{"compound": "Zn8Ga15SbO32", "space_group": "R-3m", "method": "r2SCANh", "magnetization M [μB/atom]": 0.00}
{"compound": "HgAl2S2", "space_group": "R-3m, #166", "method": "vdW-DF3-opt2", "magnetization M [μB/atom]": 0.00}
{"compound": "MnTi7Si8O28", "space_group": "P1, #1", "method": "r2SCAN+U", "magnetization M [μB/atom]": 0.00}
{"compound": "Ho2RhCu", "space_group": "P2_1/m, #11", "method": "r2SCAN+rVV10", "remark": "4f moments left out", "magnetization M [μB/atom]": 0.00}
{"compound": "Fe2MoAl", "space_group": "Fm-3m, #225", "method": "DFT-r2SCAN", "magnetization M [μB/atom]": 0.00}
{"compound": "V12Al3C8", "space_group": "P6_3/mcm, #193", "method": "DFT-PBEsol", "magnetization M [μB/atom]": 0.00}
{"compound": "RbLaFe4As4", "space_group": "P4/mmm, #123", "method": "DFT-r2SCAN", "magnetization M [μB/atom]": 0.00}
{"compound": "ZnGa2GeN4", "space_group": "I-42m, #121", "method": "DFT-r2SCAN", "magnetization M [μB/atom]": 0.00}
{"compound": "BaSi2O5", "space_group": "Pnma", "method": "r2SCAN+rVV10", "magnetization M [μB/atom]": 0.00}
{"compound": "CaCe2B2N4", "space_group": "Immm, #71", "method": "DFT-r2SCAN", "magnetization M [μB/atom]": 0.00}
{"compound": "Bi2SnS4", "space_group": "R-3m, #166", "method": "DFT-r2SCAN", "magnetization M [μB/atom]": 0.00}
{"compound": "Fe4Rh3", "space_group": "C2/m", "method": "DFT-r2SCAN", "magnetization M [μB/atom]": 2.18}
{"compound": "Gd2Ni2Al", "space_group": "Immm, #71", "method": "DFT-r2SCAN", "remark": "the magnetic order is undecided", "magnetization M [μB/atom]": 0.00}
{"compound": "Ti3C2Sb", "space_group": "P63/mmc", "method": "DFT-r2SCAN", "magnetization M [μB/atom]": 0.00}
{"compound": "In2SnTe", "space_group": "P4/nmm", "method": "r2SCAN+rVV10", "magnetization M [μB/atom]": 0.00}
{"compound": "Ag2MgSiS4", "space_group": "I-4", "method": "DFT-HSE06", "magnetization M [μB/atom]": 0.00}